First-principles data

Crystal, Symmetry, Method, Remark, Excess enthalpy over a mechanical mixture of Pm3̄m TiIr₃ and Pm3̄m TiZn₃ [meV/atom]
IrTi₂Zn₅, I4/mmm, PET-OMAD-S (machine-learned potential), doubtful: the cell and its end members may not have kept one structure, 20.20